Computed values

We ran r2SCAN meta-GGA on interstitial O near the SiO2/Si0.5Ge0.5(001) interface, with Si0.5Ge0.5 strained to match Si (in Si0.5Ge0.5, 1.7 Å from interface 1, bonds to 2 Si in charge state 0, to 3 Si in charge state -2) (remark: one site in one model; one charge is only metastable; its depth differs with its charge; the same calculation in HSE06 missed its lab check) and found that its 0/-1 CTL relative to the Si0.5Ge0.5 VBM is 4.04 eV and its 0/-2 CTL relative to the Si0.5Ge0.5 VBM is 2.18 eV.